In the lab, CrF3 (R-3c) shows an ordered moment of 3 μB (rhombohedral VF3 type, for Cr, neutron diffraction). With PBEsol, we obtain for chromium(III) fluoride in R-3c, No. 167 a maximum spin magnetic moment on a single atom of 2.819 Bohr magnetons. With PBE, we obtain for Na2MnCl4 in Pbam a maximum spin magnetic moment on a single atom of 4.367 Bohr magnetons. With r2SCAN+D3(BJ), we obtain for a neutral Al vacancy in AlH3 in Fd-3m (64-atom cell) a maximum spin magnetic moment on a single atom of 0.057 Bohr magnetons. Calculations on an isolated sheet of Cl6FeRu in R3, No. 146 (1 layer) with rev-vdW-DF2 yield a maximum spin magnetic moment on a single atom of 3.677 Bohr magnetons. Calculations on K2ReI3Cl3 in Fmm2 with RPBE yield a maximum spin magnetic moment on a single atom of 2.260 Bohr magnetons. Calculations on a neutral Cd vacancy (V_{Cd}) in cadmium telluride in P3m1, No. 156 (36-atom cell) with PBE0 yield a maximum spin magnetic moment on a single atom of 0.168 Bohr magnetons. Calculations on an isolated sheet of ClCrP in P3m1, No. 156 (2 layers) with rev-vdW-DF2 yield a maximum spin magnetic moment on a single atom of 2.352 Bohr magnetons. With PBEsol, we obtain for vanadium at the Sn position (site 2 of 2) in tin carbide in P6_3mc, No. 186 (under +0.8% of biaxial strain in the (0001) plane, 25% V) (remark: doubtful) a maximum spin magnetic moment on a single atom of 0.994 Bohr magnetons. With LDA, we obtain for a CsMn2P2(101) slab in I4/mmm, No. 139 (3.7 Å film) a maximum spin magnetic moment on a single atom of 2.849 Bohr magnetons. With LDA, we obtain for the neutral vacancy (V_{Te}) in trigonal tellurium (under +1% of biaxial strain in the (0001) plane, 27-atom cell) a maximum spin magnetic moment on a single atom of 0.000 Bohr magnetons. Calculations on an isolated sheet of vanadium(III) chloride in R-3, No. 148 (2 layers) with r²SCAN yield a maximum spin magnetic moment on a single atom of 1.863 Bohr magnetons. With PBE, we obtain for a neutral Zn vacancy (V_{Zn}) (site 2 of 2) in ordered Mg0.5Zn0.5Te in P3m1, No. 156 (32-atom cell) a maximum spin magnetic moment on a single atom of 0.017 Bohr magnetons. Calculations on a rock salt nickel(II) oxide(001) slab (4.1 Å film) with PBE (remark: not the ground state) yield a maximum spin magnetic moment on a single atom of 1.363 Bohr magnetons. Calculations on ReAg2Cl6 in R-3 with PBEsol yield a maximum spin magnetic moment on a single atom of 2.413 Bohr magnetons. With PBE+D3, we obtain for CeLaTe6 in Amm2, No. 38 a maximum spin magnetic moment on a single atom of 0.609 Bohr magnetons. Calculations on chromium(III) oxychloride in Pmmn, No. 59 with r2SCAN+rVV10 yield a maximum spin magnetic moment on a single atom of 2.910 Bohr magnetons. Calculations on a CrN5Ti3Zr(110) slab in I4mm, No. 107 (8.6 Å film) with HSE06 yield a maximum spin magnetic moment on a single atom of 2.836 Bohr magnetons. Calculations on Br at the Se position (Br_{Se}) in a sheet of ordered AlSe0.5S0.5 (1 in 9) with PBE yield a maximum spin magnetic moment on a single atom of 0.016 Bohr magnetons. Calculations on an isolated sheet of MnPtS4 with PBE yield a maximum spin magnetic moment on a single atom of 2.970 Bohr magnetons. Calculations on CrBO3 in R-3c with vdW-DF-cx yield a maximum spin magnetic moment on a single atom of 2.837 Bohr magnetons. With PBE, we obtain for Al2GaO6Ti in R3, No. 146 a maximum spin magnetic moment on a single atom of 0.773 Bohr magnetons. Calculations on the (101) surface of PaBr4 in I41/amd (5.9 Å film) with HSEsol yield a maximum spin magnetic moment on a single atom of 0.914 Bohr magnetons. With PBEsol, we obtain for Pb at the Sc position (Pb_{Sc}) in a sheet of S3SbSc (14.3% Pb) a maximum spin magnetic moment on a single atom of 0.122 Bohr magnetons. With PBEsol, we obtain for Ge4NbO16Ti2Zr in I222, No. 23 a maximum spin magnetic moment on a single atom of 0.024 Bohr magnetons and an energy relative to the composition-weighted average of Ge2ZrTiO8 and Ge2NbTiO8 in their C222 forms of 0.328 meV atom⁻¹.